{"formula": "non-crystalline In-Zn oxide of metal composition In:Zn = 5:1", "case": "O atom (bonded to 4 In; 2.85 Å from the defect) at an O vacancy holding one H (charge +1; as H on metal; the missing O was bonded to 2 In and 1 Zn; nearest metals Zn at 1.9 Å, In at 2.2 Å, In at 2.6 Å, Zn at 2.7 Å and In at 3.3 Å)", "xc": "HSE06 on r2SCAN geometries", "remark": "such values missed their lab check; a learned potential made the glass; includes a lasting rearrangement of the glass", "¹⁷O NMR quadrupolar coupling parameter C_Q [MHz]": 4.28}
{"formula": "non-crystalline Ga-Zn oxide of metal composition Ga:Zn = 2:1", "case": "O atom (bonded to 2 Ga and 1 Zn at 1.83 to 1.97 Å) (the higher in coupling of 2 such), melt-quench model no. 4, without defects", "xc": "r2SCAN", "remark": "such values missed their lab check; a learned potential made the glass", "¹⁷O NMR quadrupolar coupling parameter C_Q [MHz]": 5.83, "electric-field-gradient (EFG) asymmetry η": 0.83}
{"formula": "low-density a-InGaZnO4 (ρ = 5.53 g/cm³)", "case": "O atom (bonded to 4 In; 3.40 Å from the defect) at interstitial H (charge +1; as a hydroxyl; nearest metals In at 2.5 Å, In at 2.6 Å, Ga at 2.9 Å, In at 3.2 Å and In at 3.5 Å)", "xc": "LAK on r2SCAN geometries", "remark": "such values missed their lab check; a learned potential made the glass", "¹⁷O NMR quadrupolar coupling parameter C_Q [MHz]": 3.24}
{"formula": "amorphous Ga-Zn oxide (Ga:Zn = 1:1)", "case": "O atom (bonded to 2 Ga and 1 Zn at 1.84 to 1.96 Å), defect-free, quenched sample 5", "xc": "HSE06 on r2SCAN geometries", "remark": "such values missed their lab check; a learned potential made the glass", "¹⁷O NMR quadrupolar coupling parameter C_Q [MHz]": 4.51}
{"formula": "non-crystalline In-Ga oxide of metal composition In:Ga = 2:1", "case": "O atom (bonded to 3 In and 1 Ga; 3.75 Å from the defect) at an O vacancy holding one H (charge +1; as H on metal; the missing O was bonded to 4 In; nearest metals In at 2.1 Å, In at 2.1 Å, In at 2.4 Å, In at 2.5 Å and Ga at 3.4 Å)", "xc": "HSE06 on r2SCAN geometries", "remark": "such values missed their lab check; a learned potential made the glass", "¹⁷O NMR quadrupolar coupling parameter C_Q [MHz]": 2.10}
{"formula": "a-In–Ga–Zn–O with cation ratio In:Ga:Zn = 4:1:1", "case": "O atom (bonded to 2 In and 1 Ga; 2.66 Å from the defect) at interstitial H (charge -1; as H on metal; nearest metals Zn at 1.6 Å, In at 2.4 Å, Ga at 2.9 Å, In at 3.0 Å and In at 3.0 Å)", "xc": "r2SCAN", "remark": "such values missed their lab check; a learned potential made the glass; usually not the lowest form at this charge; the sign means little, as η is near 1", "¹⁷O NMR quadrupolar coupling parameter C_Q [MHz]": 4.16, "electric-field-gradient (EFG) asymmetry η": 0.97}
{"formula": "amorphous In-Ga oxide (In:Ga = 1:2)", "case": "O atom (bonded to 1 In and 3 Ga; 3.97 Å from the defect) at interstitial H (charge -1; as a hydroxyl; nearest metals Ga at 2.5 Å, Ga at 2.5 Å, Ga at 2.5 Å, Ga at 2.6 Å and In at 2.8 Å)", "xc": "r2SCAN", "remark": "such values missed their lab check; a learned potential made the glass; metals trap two of the electrons, and in HSE06 such forms are almost never as stable as charge +1; includes a lasting rearrangement of the glass; the sign means little, as η is near 1", "¹⁷O NMR quadrupolar coupling parameter C_Q [MHz]": 2.21, "electric-field-gradient (EFG) asymmetry η": 0.95}
{"formula": "a-In–Ga–Zn–O with cation ratio In:Ga:Zn = 1:3:6", "case": "O atom (bonded to 3 Ga at 1.89 to 1.90 Å), melt-quench model no. 7, without defects", "xc": "HSE06 on r2SCAN geometries", "remark": "such values missed their lab check; a learned potential made the glass", "¹⁷O NMR quadrupolar coupling parameter C_Q [MHz]": 6.31}
{"formula": "a-In–Ga–Zn–O with cation ratio In:Ga:Zn = 1:1:2", "case": "O atom (bonded to 1 In and 2 Zn; 1.73 Å from the defect) at interstitial H (charge +1; as a hydroxyl; nearest metals Zn at 2.5 Å, Zn at 2.5 Å, In at 2.7 Å, In at 2.7 Å and In at 2.7 Å)", "xc": "HSE06 on r2SCAN geometries", "remark": "such values missed their lab check; a learned potential made the glass; includes a lasting rearrangement of the glass", "¹⁷O NMR quadrupolar coupling parameter C_Q [MHz]": 3.92}
{"formula": "non-crystalline Ga-Zn oxide of metal composition Ga:Zn = 5:1", "case": "O atom (neighbours Ga at 1.78 Å (which has 4 O), Zn at 1.95 Å (5 O), Zn at 1.97 Å (4 O); 3.54 Å from the defect) at an O vacancy (charge 0; the missing O was bonded to 3 Ga and 1 Zn; nearest metals Ga at 1.6 Å, Ga at 1.8 Å, Ga at 2.1 Å, Zn at 2.7 Å and Ga at 3.5 Å)", "xc": "r2SCAN", "remark": "such values missed their lab check; a learned potential made the glass", "¹⁷O NMR quadrupolar coupling parameter C_Q [MHz]": -4.91, "electric-field-gradient (EFG) asymmetry η": 0.88}
{"formula": "amorphous Ga-Zn oxide (Ga:Zn = 1:2)", "case": "O atom (bonded to 1 Ga and 2 Zn; 2.55 Å from the defect) at an O vacancy holding one H (charge -1; as H on metal; the missing O was bonded to 3 Ga; nearest metals Ga at 1.5 Å, Ga at 1.9 Å, Ga at 2.0 Å, Zn at 2.5 Å and Zn at 3.4 Å)", "xc": "r2SCAN", "remark": "such values missed their lab check; a learned potential made the glass; it may ionize in a larger cell; metals trap two of the electrons, and in HSE06 such forms are almost never as stable as charge +1", "¹⁷O NMR quadrupolar coupling parameter C_Q [MHz]": 4.97, "electric-field-gradient (EFG) asymmetry η": 0.56}
{"formula": "amorphous Ga2O3", "case": "O atom (bonded to 3 Ga; 2.83 Å from the defect) at an O vacancy with one H 2.9 Å away (charge -1; as H on metal; the missing O was bonded to 3 Ga; the metals nearest to the vacant site are Ga at 1.3 Å, Ga at 1.6 Å, Ga at 2.6 Å, Ga at 3.5 Å and Ga at 3.5 Å)", "xc": "LAK on r2SCAN geometries", "remark": "such values missed their lab check; a learned potential made the glass; metals trap two of the electrons", "¹⁷O NMR quadrupolar coupling parameter C_Q [MHz]": 5.06}
{"formula": "non-crystalline In-Zn oxide of metal composition In:Zn = 1:3", "case": "O atom (neighbours In at 2.11 Å (which has 5 O), In at 2.12 Å (6 O), In at 2.13 Å (3 O); 2.67 Å from the defect) at an O vacancy holding one H (charge -1; as H on metal; the missing O was bonded to 2 In and 2 Zn; nearest metals Zn at 2.1 Å, In at 2.2 Å, In at 2.3 Å, Zn at 2.8 Å and Zn at 3.0 Å)", "xc": "LAK on r2SCAN geometries", "remark": "such values missed their lab check; a learned potential made the glass; it may ionize in a larger cell; metals trap two of the electrons, and in HSE06 such forms are almost never as stable as charge +1", "¹⁷O NMR quadrupolar coupling parameter C_Q [MHz]": 4.38, "electric-field-gradient (EFG) asymmetry η": 0.62}
{"formula": "a-In–Ga–Zn–O with cation ratio In:Ga:Zn = 3:2:1", "case": "O atom (bonded to 1 In, 1 Ga and 1 Zn at 1.95 to 2.15 Å), melt-quench model no. 4, without defects", "xc": "r2SCAN", "remark": "such values missed their lab check; a learned potential made the glass", "¹⁷O NMR quadrupolar coupling parameter C_Q [MHz]": 3.47, "electric-field-gradient (EFG) asymmetry η": 0.68}
{"formula": "amorphous In-Zn oxide (In:Zn = 1:5)", "case": "O atom (bonded to 3 In and 1 Zn; 3.86 Å from the defect) at an O vacancy with one H 3.5 Å away (charge -1; as H on metal; the missing O was bonded to 1 In and 3 Zn; the metals nearest to the vacant site are In at 1.6 Å, Zn at 1.9 Å, Zn at 2.6 Å, Zn at 2.6 Å and Zn at 3.0 Å)", "xc": "HSE06 on r2SCAN geometries", "remark": "such values missed their lab check; a learned potential made the glass; metals trap two of the electrons, and in HSE06 such forms are almost never as stable as charge +1; includes a lasting rearrangement of the glass", "¹⁷O NMR quadrupolar coupling parameter C_Q [MHz]": 1.95}
{"formula": "a-In–Ga–Zn–O with cation ratio In:Ga:Zn = 5:1:3", "case": "O atom (bonded to 4 In; 3.03 Å from the defect) at an O vacancy holding one H (charge -1; as H on metal; the missing O was bonded to 2 In and 2 Zn; nearest metals In at 1.6 Å, In at 2.0 Å, Zn at 2.1 Å, Zn at 3.2 Å and Zn at 3.5 Å)", "xc": "LAK on r2SCAN geometries", "remark": "such values missed their lab check; a learned potential made the glass; metals trap two of the electrons, and in HSE06 such forms are almost never as stable as charge +1", "¹⁷O NMR quadrupolar coupling parameter C_Q [MHz]": -2.31}
{"formula": "non-crystalline In-Zn oxide of metal composition In:Zn = 1:2", "case": "O atom (bonded to 1 In and 3 Zn; 3.11 Å from the defect) at an O vacancy (charge 0; the missing O was bonded to 2 In and 2 Zn; nearest metals In at 1.8 Å, Zn at 1.8 Å, Zn at 2.5 Å, In at 2.7 Å and Zn at 3.1 Å)", "xc": "LAK on r2SCAN geometries", "remark": "such values missed their lab check; a learned potential made the glass", "¹⁷O NMR quadrupolar coupling parameter C_Q [MHz]": -3.04}
{"formula": "non-crystalline In-Ga oxide of metal composition In:Ga = 1:1", "case": "O atom (bonded to 3 Ga; 3.35 Å from the defect) at an O vacancy (charge +2; the missing O was bonded to 4 In; nearest metals In at 2.1 Å, In at 2.2 Å, In at 2.2 Å, In at 2.2 Å and Ga at 3.4 Å)", "xc": "LAK on r2SCAN geometries", "remark": "such values missed their lab check; a learned potential made the glass", "¹⁷O NMR quadrupolar coupling parameter C_Q [MHz]": 5.06}
{"formula": "amorphous In-Ga-Zn oxide (In:Ga:Zn = 3:1:1)", "case": "O atom (bonded to 4 In; 3.25 Å from the defect) at an O vacancy with one H 2.2 Å away (charge -1; as H on metal; the missing O was bonded to 2 In and 1 Zn; the metals nearest to the vacant site are In at 1.6 Å, Zn at 1.7 Å, In at 2.4 Å, Ga at 3.3 Å and In at 3.5 Å)", "xc": "LAK on r2SCAN geometries", "remark": "such values missed their lab check; a learned potential made the glass; it may ionize in a larger cell; metals trap two of the electrons, and in HSE06 such forms are almost never as stable as charge +1", "¹⁷O NMR quadrupolar coupling parameter C_Q [MHz]": 1.99}
{"formula": "a-In–Ga–Zn–O with cation ratio In:Ga:Zn = 2:3:1", "case": "O atom (bonded to 1 In and 2 Ga; 3.66 Å from the defect) at an O vacancy holding two H (charge 0; as two H on metals; the missing O was bonded to 1 In and 2 Ga; nearest metals In at 1.9 Å, Ga at 2.0 Å, Ga at 2.5 Å, Ga at 3.2 Å and Ga at 3.6 Å)", "xc": "LAK on r2SCAN geometries", "remark": "such values missed their lab check; a learned potential made the glass; includes a lasting rearrangement of the glass", "¹⁷O NMR quadrupolar coupling parameter C_Q [MHz]": 4.42}
{"formula": "amorphous In-Ga-Zn oxide (In:Ga:Zn = 1:1:4)", "case": "O atom (bonded to 1 Ga and 3 Zn; 3.64 Å from the defect) at interstitial H (charge -1; as a hydroxyl; nearest metals Zn at 2.5 Å, Zn at 2.5 Å, Zn at 2.5 Å, Zn at 2.8 Å and Ga at 3.2 Å)", "xc": "LAK on r2SCAN geometries", "remark": "such values missed their lab check; a learned potential made the glass; it may ionize in a larger cell; metals trap two of the electrons, and in HSE06 such forms are almost never as stable as charge +1", "¹⁷O NMR quadrupolar coupling parameter C_Q [MHz]": 1.85}
{"formula": "a-In–Ga–Zn–O with cation ratio In:Ga:Zn = 1:4:1", "case": "O atom (bonded to 1 In, 1 Ga and 2 Zn; 2.72 Å from the defect) at an O vacancy with one H 2.5 Å away (charge +1; as H on metal; the missing O was bonded to 3 Ga; the metals nearest to the vacant site are Ga at 1.8 Å, Ga at 2.2 Å, Ga at 2.3 Å, Zn at 2.8 Å and Ga at 3.1 Å)", "xc": "r2SCAN", "remark": "such values missed their lab check; a learned potential made the glass", "¹⁷O NMR quadrupolar coupling parameter C_Q [MHz]": -2.95, "electric-field-gradient (EFG) asymmetry η": 0.69}
{"formula": "a-In–Ga–Zn–O with cation ratio In:Ga:Zn = 2:1:1", "case": "O atom (bonded to 4 In; 2.72 Å from the defect) at an O vacancy holding one H (charge +1; as H on metal; the missing O was bonded to 3 In; nearest metals In at 1.9 Å, In at 2.1 Å, In at 2.3 Å, In at 3.1 Å and Ga at 3.3 Å)", "xc": "HSE06 on r2SCAN geometries", "remark": "such values missed their lab check; a learned potential made the glass; the sign means little, as η is near 1", "¹⁷O NMR quadrupolar coupling parameter C_Q [MHz]": -3.59}
{"formula": "non-crystalline Ga-Zn oxide of metal composition Ga:Zn = 1:5", "case": "O atom (bonded to 4 Zn; 3.38 Å from the defect) at an O vacancy holding one H (charge +1; as H on metal; the missing O was bonded to 5 Zn; nearest metals Zn at 2.1 Å, Zn at 2.1 Å, Zn at 2.4 Å, Zn at 2.4 Å and Zn at 2.8 Å)", "xc": "HSE06 on r2SCAN geometries", "remark": "such values missed their lab check; a learned potential made the glass", "¹⁷O NMR quadrupolar coupling parameter C_Q [MHz]": 2.06}